DFT results

With DD-PBE0, we obtain for N_O in low-density a-InGaZnO₄ (4.75 g/cm³) (oxygen site, original nearest neighbors: Ga 1.82 Å, In 2.07 Å, In 2.17 Å) (remark: a learned potential made the glass; not checked against measurements, and a related check on crystals missed; one site in one model) a transition level below conduction band (+1/-1) of 1.71 eV and a transition level above valence band (+1/-1) of 2.56 eV.